Compound, Symmetry, System, Functional, Result
rhombohedral Pb2STe, R3m, -, DFT-HSE06, lattice constant a 4.306 Å; c-axis lattice parameter 24.02 Å; crystal density 7.413 g/cm^3; mean NN distance 2.944 Å; minimum nearest-neighbour distance 2.829 Å
monoclinic ZrTiS4, P2/m, "2D sheet, number of layers: 2", rev-vdW-DF2, "calculated direct gap Eg,dir 0.364 eV"